Calculated properties

| crystal | symmetry | system | method | remark | result |
|---|---|---|---|---|---|
| SiI(CH3)2* dissociation to Si(CH3)2* + I* at the (111) surface of copper | - | - | r2SCAN+rVV10//rev-vdW-DF2 | the same calculation in rev-vdW-DF2 missed its lab check; an adsorbate has partly split; the top lies below the separated reactants or products | forward barrier E_a,fwd, referenced to the adsorbed reactant -0.02 eV |
| amorphous InGaZnO4 of low density (5.53 g/cm³) | - | O atom (neighbours Ga at 1.81 Å (which has 3 O), Zn at 1.89 Å (4 O), Zn at 1.97 Å (5 O); 2.59 Å from the defect) at an O vacancy (charge +1; the missing O was bonded to 1 In, 1 Ga and 1 Zn; nearest metals Ga at 1.9 Å, In at 2.1 Å, Zn at 2.7 Å, Zn at 2.8 Å and Zn at 3.4 Å) | r²SCAN | a learned potential made the glass; it may ionize in a larger cell; this form is never the stable one in HSE06 | atomic s spin population ρ_s in the PAW sphere 0.007 electrons; p contribution to the atom's net spin in its projector augmented-wave (PAW) sphere 0.050 electrons |
| monoclinic hafnium oxide | P2_1/c | Mo substituting for Hf, charge -2, spin 1, about C1 symmetry, nucleus: O with 3 Hf at 2.11 to 2.19 Å and 1 Mo at 2.36 Å, 2.36 Å from the atom with the most spin | HSE | this charge is never the stable one | l = 1 component of the spin population in the atom's PAW sphere 0.008 electrons |
| Ge–Ge oxidation by H2O2(aq) in the GeH2(GeH3)-GeH3 cluster model of Ge | - | 3 additional explicit water molecules, 1 M etchant, single-step oxidation | ωB97M-V/SMD//B3LYP-D4 | this method missed its lab check | reactant complex (RC) electronic energy relative to infinitely separated reactants -26.3 kJ/mol; electronic energy of the post-reactive complex measured from the reactants at infinite separation -377.5 kJ/mol |